Calculated properties

- Sc2BiO2 (I4/mmm), (101) surface, 7.0 Å film: WC (remark: doubtful) density of states within about 0.2 eV of the Fermi level 0.200 states/eV per atom
- Hf2Se3 (C2/c), (010) surface, 16.7 Å film: LDA density of states within about 0.2 eV of the Fermi level 0.515 states/eV per atom
- Ni3Cu2Al5 (Cmmm), (100) surface, 6.1 Å film: r2SCAN density of states within about 0.2 eV of the Fermi level 0.433 states/eV per atom
- PdAgZnIn (F-43m, #216): WC density of states within about 0.2 eV of the Fermi level 0.286 states/eV per atom, mean Fermi velocity 12.27 10⁵ m/s
- Nb8Ir (I4/mmm), (100) surface, 9.7 Å film: r2SCAN density of states within about 0.2 eV of the Fermi level 1.056 states/eV per atom
- PtPdAgB (R3m), (11-20) surface, 9.2 Å film: MGGAC density of states within about 0.2 eV of the Fermi level 0.291 states/eV per atom
- CsCl-type DyAl: PBEsol+SOC density of states within about 0.2 eV of the Fermi level 3.925 states/eV per atom, largest spin moment on one atom 4.546 μB, largest orbital moment on one atom, in size 2.935 μB
- Y3MnAl3Si2 (P-62m, #189), (10-10) facet, d_slab = 11.8 Å: r2SCAN (remark: not the ground state) density of states within about 0.2 eV of the Fermi level 0.399 states/eV per atom, spin polarisation near the Fermi level -47.21 %, largest spin moment on one atom 3.068 μB